{"formula": "Pb₅S₂Se₂Te(112̄0) surface", "sg": "R3̄m, No. 166", "case": "t_film = 8.6 Å", "xc": "PBE", "remark": "doubtful: it includes the strain energy of another functional's geometry", "surface energy [J m⁻²]": 0.24}
{"formula": "GeSiO4", "sg": "Cmmm", "case": "(010) surface, 9.3 Å film", "xc": "PBE", "surface energy [J m⁻²]": 0.97}
{"formula": "K₂HCl(112̄0) surface", "sg": "R3̄m, No. 166", "case": "t_film = 4.3 Å", "xc": "r2SCAN", "remark": "doubtful: it includes the strain energy of another functional's geometry", "surface energy [J m⁻²]": 0.25}
{"formula": "GdFe2Sb2", "sg": "I4/mmm", "case": "(101) surface, 7.5 Å film", "xc": "PBE", "surface energy [J m⁻²]": 0.52}
{"formula": "InSc₂Y₂N₅(110) surface", "sg": "I4mm, No. 107", "case": "t_film = 9.4 Å", "xc": "PBEsol", "surface energy [J m⁻²]": 1.00}
{"formula": "RuAl2Co", "sg": "Fm-3m", "case": "(110) surface, 8.2 Å film", "xc": "MACE-MPA-0 (machine-learned potential)", "surface energy [J m⁻²]": 2.22}
{"formula": "NbTiO₄(100) surface", "sg": "I4̄m2, No. 119", "case": "t_film = 5.9 Å", "xc": "SevenNet-l3i5 (machine-learned potential)", "surface energy [J m⁻²]": 0.64}
{"formula": "In₃NPAs(112̄0) surface", "sg": "P3m1, No. 156", "case": "t_film = 8.0 Å", "xc": "PBEsol", "surface energy [J m⁻²]": 0.43}
{"formula": "Al2NP", "sg": "P3m1", "case": "(11-20) surface, 7.0 Å film", "xc": "r2SCAN", "remark": "doubtful: it includes the strain energy of another functional's geometry", "surface energy [J m⁻²]": 0.47}
{"formula": "AlAgCo(112̄0) surface", "sg": "P3m1, No. 156", "case": "t_film = 7.0 Å", "xc": "EAM (force field)", "surface energy [J m⁻²]": 1.28}
{"formula": "WVSi₄(100) surface", "sg": "Cmmm, No. 65", "case": "t_film = 11.2 Å", "xc": "PET-OMat-S (machine-learned potential)", "surface energy [J m⁻²]": 2.04}
{"formula": "B2 CoHf(110) surface", "case": "t_film = 8.8 Å", "xc": "PET-OMat-S (machine-learned potential)", "remark": "not the ground state", "surface energy [J m⁻²]": 1.51}